We ran revPBE on Ga₂AlAs₃ (space group Imm2, No. 44) (+2% biaxial strain in the (001) plane) and found that its electron effective mass is 0.06 m_0. When ZrTiGeSi₃ (space group C2, No. 5) is calculated with AM05, the density of states within about 0.2 eV of the Fermi energy is 0.342 states/eV per atom. In experiments on MgSnO3 (phase not stated), the optical gap is 3.38 eV (film, direct allowed, spray-deposited from 1:1 Mg:Sn solution, annealed at 500 C, Tauc plot). We ran LDA on ilmenite-type magnesium metastannate and found that its theoretical band-gap energy is 2.69 eV. We ran PET-MAD-S 1.6 (machine-learned potential) on TiAlN2 (space group P-4m2) and found that its compression modulus is 194 GPa. When Ga₃PSb₂ (space group P3m1, No. 156) is calculated with PBEsol, the lattice parameter a is 4.168 Å, the c-axis length is 10.23 Å, the crystal density is 5.220 g/cm³, the ⟨d_NN⟩ is 2.497 Å, the shortest Sb–neighbor distance in the first coordination shell is 2.591 Å and the longest Sb–neighbour distance in the first coordination sphere is 2.651 Å. We ran MACE-MPA-0 (machine-learned potential) on CrNbN₂ (space group P6̄m2, No. 187) and found that its single-crystal elastic constant C44 is 92.63 GPa, its Poisson's ratio ν_H in the Hill approximation is 0.291, its polycrystalline P-wave velocity is 7.867 km s⁻¹, its polycrystalline transverse sound velocity is 4.271 km s⁻¹ and its Debye temperature (elastic) is 661.9 K. When In₂Pb (space group Fd3̄m, No. 227) is calculated with SCAN, the density of states within about 0.2 eV of the Fermi energy is 0.481 states/eV per atom. When Ta₃Ge₄Si₂ (space group C2, No. 5) (+1.5% shear strain between [010] and [001]) is calculated with LAK, the density of states within about 0.2 eV of the Fermi energy is 0.347 states/eV per atom.